Calculated properties

Crystal  Space group  Case  expt.  Functional  Result
InSi2NbO8  I-4m2  -  -  PBEsol  ρ_calc 5.101 g/cm³; avg. NN distance r_NN 1.712 Å; cell length a 6.531 Å; c 5.982 Å; avg. NN distance at the Nb site (8 neighbors) 2.113 Å
MgBe3O4  I-42m  -  -  PBE  ρ_calc 2.944 g/cm³; avg. NN distance r_NN 1.708 Å; cell length a 4.066 Å; c 7.869 Å; avg. NN distance at the Mg site (4 neighbors) 1.923 Å
Sn (elemental tin)  P4_32_12  -  Sn (white tin, I41/amd): density = 7.3 g/cm³ (293 K)  PBE  ρ_calc 6.215 g/cm³; avg. NN distance r_NN 2.915 Å; cell length a 6.885 Å; c 8.029 Å; shortest Sn nearest-neighbor distance 2.915 Å
Ge2Ga2S5  P-3m1  -  -  rev-vdW-DF2  ρ_calc 4.250 g/cm³; avg. NN distance r_NN 2.525 Å; cell length a 3.659 Å; c 15.00 Å; mean first-shell distance ⟨R⟩ for the S site 2.598 Å
InAlP2  P3m1  -  -  PBEsol  ρ_calc 3.710 g/cm³; avg. NN distance r_NN 2.412 Å; cell length a 3.999 Å; c 6.586 Å; avg. NN distance at the In site (4 neighbors) 2.511 Å
GaScO3  C2/c  -  -  PBEsol  ρ_calc 4.328 g/cm³; avg. NN distance r_NN 1.866 Å; cell length a 9.634 Å; b-axis length 5.968 Å; c 9.716 Å; conventional-cell β 116.6 deg
Ga3PSb2  C222  -  -  PBE  ρ_calc 5.017 g/cm³; avg. NN distance r_NN 2.521 Å; cell length a 5.972 Å; b-axis length 17.89 Å; c 5.993 Å
Zn3Sn2O5  R3m  -  -  PBE  ρ_calc 5.709 g/cm³; avg. NN distance r_NN 2.063 Å; cell length a 3.334 Å; c 46.55 Å; avg. NN distance at the Sn site (4 neighbors) 2.369 Å
NbVRb2O6  Fm-3m  -  -  r²SCAN  ρ_calc 5.541 g/cm³; avg. NN distance r_NN 2.107 Å; cell length a 7.897 Å; avg. NN distance at the V site (6 neighbors) 1.923 Å
In2AlAsSb2  P3m1  -  -  PBEsol  ρ_calc 5.216 g/cm³; avg. NN distance r_NN 2.679 Å; cell length a 4.411 Å; c 10.87 Å; avg. NN distance at the In site (4 neighbors) 2.752 Å
GaIn2As3  I-4m2  -  -  PBE  ρ_calc 5.251 g/cm³; avg. NN distance r_NN 2.597 Å; cell length a 4.271 Å; c 18.17 Å; avg. NN distance at the As site (4 neighbors) 2.619 Å
CaNaBO3  C2/c  -  -  r²SCAN  ρ_calc 2.764 g/cm³; avg. NN distance r_NN 1.728 Å; cell length a 5.098 Å; b-axis length 9.514 Å; c 6.198 Å; conventional-cell β 103.0 deg
Na5MnSO2  P4/mmm  -  -  PBE  ρ_calc 2.195 g/cm³; avg. NN distance r_NN 2.246 Å; cell length a 4.609 Å; c 8.332 Å; avg. NN distance at the Mn site (2 neighbors) 1.847 Å
TiAlN2  P-4m2  -  -  PBEsol  ρ_calc 3.793 g/cm³; avg. NN distance r_NN 1.929 Å; cell length a 3.170 Å; c 4.483 Å; avg. NN distance at the Ti site (4 neighbors) 1.965 Å
Ta7W  Im-3m  +4.5% biaxial strain in the (001) plane  -  PBE  ρ_calc 16.28 g/cm³; avg. NN distance r_NN 2.892 Å; shortest Ta nearest-neighbour distance 2.892 Å; maximum first-shell bond length around tantalum 2.892 Å; lattice strain perpendicular to the (001) planes -5.387 %
Li4NbAu3O8  C2/m  -  -  PBEsol  ρ_calc 7.602 g/cm³; avg. NN distance r_NN 2.036 Å; cell length a 11.53 Å; b-axis length 5.804 Å; c 5.921 Å; conventional-cell β 112.3 deg